[HSE06] monoclinic hafnium oxide (space group P21/c), Sn at the Hf position complexed with Sn at the Hf position (Sn(Hf)–Sn(Hf)), charge +1, spin 1/2, about C1 symmetry, nucleus: O with 1 Sn at 2.17 Å and 2 Hf at 2.18 to 2.24 Å, with the most spin: ¹⁷O principal hyperfine coupling constant (smallest in magnitude) = 70.8 MHz, ¹⁷O A-tensor eigenvalue of intermediate magnitude = 72.9 MHz, oxygen-17 hyperfine interaction tensor eigenvalue farthest from zero = -286 MHz, core contribution to the ¹⁷O Fermi contact term = 102 MHz